Calculated properties

Crystal  Symmetry  Case  Theory  Theoretical energy gap [eV]
monoclinic GeIn₂O₇Si  Cm, no. 8  +3.6% biaxial (001) strain at constant perpendicular cell length  HSE06@PBE  3.58
tetragonal CoRu₇  P4/mmm, no. 123  uniaxially strained by +1.6% along [001], zero transverse strain  DFT (r2SCAN)  0.00
Cu3Au-type Pt₃Ti  -  -  r2SCAN+rVV10  0.00
tetragonal ordered Sc₀.₅Al₀.₅YN₂  P-42m, no. 111  -  HSE03  1.74